Formula  Case  Theory  Remark  Shortest Si–Mo bond length between adsorbate and surface [angstrom]  Nearest-neighbour distance from adsorbate Si to surface Si [angstrom]  Shortest H–Mo bond length between adsorbate and surface [angstrom]  Internal C-H bond length of the adsorbate [angstrom]  Internal C-Si bond length of the adsorbate [angstrom]  Longest intra-adsorbate Si-H bond length [angstrom]
adsorbed SiH₂CH₃ on the silicon-terminated (110) surface of Mo₃Si already bearing 7.4 CH₃ per square nanometer  simulation cell of 1.35 nm² in the surface plane  rev-vdW-DF2  the layer has a lower arrangement that the search missed  2.40  2.57  1.76  1.10  1.88  1.85